{"compound": "tetragonal ordered Ta0.5Nb0.5Ru3", "space_group": "P4/mmm, No. 123", "method": "r²SCAN", "calculated E_gap [eV]": 0.0}
{"compound": "orthorhombic AlTaPt2", "space_group": "Pmm2, No. 25", "method": "HSE06", "calculated E_gap [eV]": 0.0}